Task: estimate the PBEsol result for BaSrTe2 (R3m).
Answer: ΔHf -1.70 eV/atom

Task: estimate the optPBE-vdW result for Cd3ZnSe4 (I-42m).
Answer: ΔHf -0.63 eV/atom

Q: What does PET-OMat-S (machine-learned potential) give for Cu2Ag (Fd-3m, no. 227)?
A: The ΔHf is 0.06 eV/atom.

Q: What does r2SCAN give for Mo4Ir3Rh (I4/mmm, no. 139)?
A: The ΔHf is -0.29 eV/atom.

Q: What does PBEsol give for MgCd4Hg3S8 (P3m1, no. 156)?
A: The ΔHf is -0.57 eV/atom.

Task: estimate the HSE06 result for Zr2AgSi (P4/mmm, no. 123).
Answer: ΔHf -0.31 eV/atom

Q: What does PBEsol give for FrLuS2 (P6_3/mmc, no. 194)?
A: The ΔHf is -1.80 eV/atom.

Q: What does optB86b-vdW give for Mg3Mn2HgS6 (P3m1) (remark: not the ground state; doubtful: it includes the strain energy of another functional's geometry)?
A: The ΔHf is -0.98 eV/atom.

Q: What does LDA give for InGaB2As4 (Amm2)?
A: The ΔHf is 0.12 eV/atom.

Q: What does r2SCAN give for Ta2NbWS6 (R3)?
A: The ΔHf is -0.95 eV/atom.

Q: What does LDA give for ordered GaAs0.5Sb0.5 (I-42d, no. 122)?
A: The ΔHf is -0.22 eV/atom.

Q: What does r2SCAN give for CaRu2BGe2 (P4/mmm)?
A: The ΔHf is -0.49 eV/atom.